DFT results

α-cristobalite SiO2(101) with 4.9 single silanols per nm², O atom (in a molecule with no bond to the surface; bonded to C; accepting 2 H bonds from O) of intact adsorbed EtCOOH, coverage 0.61 per nm²
functional: PBEsol ΔSCF on r2SCAN+rVV10 geometries
remark: its lab check passed, but had no case like this
oxygen 1s ionisation energy referred to the adsorbate-free surface's vacuum level after calibration against a single measured line: 538.03 eV
O 1s BE shift from the substrate signal: 0.09 eV

HfO2 (amorphous, 6.7 surface OH per nm²), surface O atom (bonded to H and Hf; accepting an H bond from O, donating an H bond to O; 1.5 Å below the surface's top heavy atom; one of 2 alike)
functional: PBEsol ΔSCF on r2SCAN+rVV10 geometries
remark: its lab check passed, but had no case like this; one small patch, and a learned potential made the glass
oxygen 1s ionisation energy referred to the vacuum level and calibrated against one measured line: 535.23 eV
O 1s BE shift from the substrate signal: 0.72 eV

Al2O3 (amorphous, 7.2 surface OH per nm²), surface O atom (bonded to H and Al, and to Sn of the adsorbate; 0.2 Å below the adsorbate-free surface's top heavy atom) beside intact adsorbed SnCl4, coverage 0.90 per nm²
functional: HSE06 ΔSCF on r2SCAN+rVV10 geometries
remark: its lab check passed, but had no case like this; one small patch, and a learned potential made the glass; the surface is metastable, as it has a lower form
oxygen 1s ionisation energy referred to the adsorbate-free surface's vacuum level after calibration against a single measured line: 537.49 eV
O 1s BE shift from the substrate signal: 1.50 eV

clean W(110), O atom (in ClMoO2; bonded to Mo, and to 2 W of the surface) of the adsorbed product of the step MoO2Cl2 → MoO2Cl* + Cl*, coverage 0.88 per nm²
functional: PBEsol ΔSCF on r2SCAN+rVV10 geometries
remark: its lab check passed, but had no case like this; the product may have lower forms
O 1s core-level binding energy (CLBE, Fermi-level reference, aligned to one measured peak): 530.86 eV

InGaZnO4 (amorphous, 6.9 surface OH per nm²), surface O atom (bonded to Cl of the adsorbate; accepting an H bond from O; 1.5 Å above the adsorbate-free surface's top heavy atom) beside reacted ClF3 (split into ClF2O (with O from the slab, on In) and F (on In)), coverage 0.86 per nm²
functional: r2SCAN ΔSCF on r2SCAN+rVV10 geometries
remark: its lab check passed, but had no case like this; one small patch, and a learned potential made the glass; the surface is metastable, as it has a lower form; other products may be lower; less sure, as electrons probably drifted into a level that the hole pulls down
oxygen 1s ionisation energy referred to the adsorbate-free surface's vacuum level after calibration against a single measured line: 537.20 eV
O 1s BE shift from the substrate signal: 2.65 eV
final-state component of the O 1s CLS (referenced to the substrate line): 0.95 eV

clean Ru(0001), O atom (in ClMoO; bonded to Mo, and to Ru of the surface) of reacted MoOCl4 (split into ClMoO (on Ru) and 3 × Cl (on Ru)), coverage 0.99 per nm²
functional: PBEsol ΔSCF on r2SCAN+rVV10 geometries
remark: its lab check passed, but had no case like this; other products may be lower
O 1s core-level binding energy (CLBE, Fermi-level reference, aligned to one measured peak): 530.03 eV